A neutral Cu monovacancy (VCu) in Heusler ScCu2Ga (under copper-rich conditions) was studied in r2SCAN meta-GGA, where its formation energy equals 0.2 eV. A neutral N monovacancy (VN) in SrYSi4N7 (space group P63mc, #186) (6c site (0.49, 0.51, 0.73), under N-rich conditions) was studied in r2SCAN meta-GGA, where its formation energy equals 4.3 eV. Within r2SCAN meta-GGA, a neutral N monovacancy (VN) in η-Nb3Fe3N (under nitrogen-rich conditions) is found to have a formation energy of 3.6 eV. Within r2SCAN meta-GGA, a neutral Cu monovacancy (VCu) in intermetallic NbPd9Cu2 (space group P4/mmm, #123) (under copper-rich conditions) is found to have a formation energy of 1.3 eV.